1. RbAlTe2 [I4/mcm]: r²SCAN+rVV10 volume 33.7 Å3/atom